First-principles data

Mn3Ge2 [R-3m] by DFT-r2SCAN (remark: doubtful) => lowest q = 0 optical phonon frequency ν_opt (minus sign if imaginary) 91.69 1/cm
Ru2PtCuAl2 [#65] by MACE-MPA-0 (machine-learned potential) => lowest q = 0 optical phonon frequency ν_opt (minus sign if imaginary) 80.90 1/cm
Ba3Sr3Mg2 [#71] by PET-OMAD-S (machine-learned potential) => lowest q = 0 optical phonon frequency ν_opt (minus sign if imaginary) 49.11 1/cm
NbIrCo [#194] by DFT-PBEsol => lowest q = 0 optical phonon frequency ν_opt (minus sign if imaginary) 110.0 1/cm
BaZn2Al [R3m] by MACE-MPA-0 (machine-learned potential) => lowest q = 0 optical phonon frequency ν_opt (minus sign if imaginary) 47.18 1/cm
CaPtSiGe2 [#107] by DFT-PBEsol => lowest q = 0 optical phonon frequency ν_opt (minus sign if imaginary) 102.8 1/cm
Rb2VCl3F [#71] by DFT-PBEsol (remark: not the ground state) => lowest q = 0 optical phonon frequency ν_opt (minus sign if imaginary) 45.57 1/cm
V3Mo2Ru [#65] by PET-MAD-S 1.6 (machine-learned potential) => lowest q = 0 optical phonon frequency ν_opt (minus sign if imaginary) 136.2 1/cm